Computed values

ωB97X-D3(BJ) gives an intermediate of the gas-phase ligand exchange Ru(acac)2(CO)2 + AlCl3 → Ru(acac)Cl(CO)2 + Al(acac)Cl2 (singlet, with both the old and the new bonds; acac: acetylacetonate) a d(Al–O) for the bond formed by the reaction of 1.90 Å and a Mayer bond order of the new Al–O bond made by the reaction of 1.11.

ωB97X-D3(BJ) gives the transition state of the gas-phase ligand exchange Cu(dmap)2 + AlCl3 → Cu(dmap)Cl + Al(dmap)Cl2 (doublet path; dmap: 1-dimethylamino-2-propoxide) an incipient Al–O bond distance of 1.78 Å and a Mayer bond index for the forming Al-O bond of 0.73.